Relaxed structures from a DFT study of these cases:
- a (110) superlattice of rock-salt MgO and BeO; 4 and 2 cation planes in turn, stress-free
- wurtzite BeO; stress-free

They can include metastable forms, forms that only their symmetry keeps from distorting, and reference structures, such as a clean host or a free molecule. Many lattices were held, and may come from another functional. Learned potentials proposed many of the starting structures, and made any amorphous part.

A crystal, started in the rock salt structure (BeMg2O3), loosely relaxed in PBEsol with the lattice free:
{"group": "P2_1/c", "cell": {"a": 8.577, "b": 4.403, "c": 5.899, "beta": 103.14}, "sites": [["Be", "4e", 0.087, 0.6719, 0.8133], ["Mg", "4e", 0.2347, 0.2303, 0.0499], ["Mg", "4e", 0.4115, 0.748, 0.3437], ["O", "4e", 0.0779, 0.1736, 0.2552], ["O", "4e", 0.2326, 0.747, 0.031], ["O", "4e", 0.4142, 0.248, 0.8487]]}
